Simulation summary

## Ga2AlPSb2 (Cm, no. 8), Te dopant on a Sb site (TeSb), site fraction 1/10
DFT-PBEsol results
remark: doubtful
substitution energy: 0.25 eV

## Mg3Y3IrAgCu (P3, no. 143), neutral C interstitial defect (C(i)), supercell of 27 atoms
rMS-RPBEl results
density of states within about 0.4 eV of the Fermi level: 0.667 states/eV per atom

## FeMoO4 (F-43m), neutral Fe vacancy, 24-atom cell
DFT (r2SCAN) results
density of states within about 0.4 eV of the Fermi level: 0.181 states/eV per atom
spin polarisation near the Fermi level: -100 %
net spin moment of the cell: 14 μB
largest spin moment on one atom: 3.726 μB

## PtNiCuAl (Pmmm, no. 47), neutral Cu-site vacancy (VCu), supercell of 32 atoms
DFT (r2SCAN) results
mean outward shift of the defect site's first shell of neighbours: -0.031 Å
largest shift of a host atom: 0.052 Å